- DB_Ge (Ge2O back-bond configuration) with added Cl near the Al2O3/Ge(001) interface, interface 2 (lower Ge(001) face in contact with Al2O3), 0.2 Å into the Ge: HSE06 (remark: one site in one model; a metastable level; a lower structure may be missing; this method missed its lab check) ε(-1/-2) − E_VBM, Ge 0.64 eV
- interface-near V_Ge in pseudomorphically strained Ge on Si(001), 8.0 Å into the Ge from interface 1, at a site bonded to 4 Ge: TASK (remark: one site in one model; the same calculation in HSE06 missed its lab check) ε(-1/-2) − E_VBM, Ge 0.24 eV
- interstitial H near the interface of SiO2 on Ge(001), 1.0 Å into the amorphous SiO2 from interface 2, bonded to 1 O at charge +1, bonded to 1 Ge at charge -1: HISS (remark: one site in one model; one charge is only metastable; the H stays a proton, with its electrons on the stack's own atoms; the same calculation in HSE06 missed its lab check) ε(+1/0) − E_VBM, Ge 1.02 eV
- regular Ge-Ge bond with 2 added H atoms near the GeO2/Ge(001) interface, distance from interface 1 into the Ge: 1.1 Å: HISS (remark: one site in one model; one charge is only metastable; the passivant doesn't stay bonded at the defect; its depth differs with its charge; the same calculation in HSE06 missed its lab check) ε(+1/0) − E_VBM, Ge -0.22 eV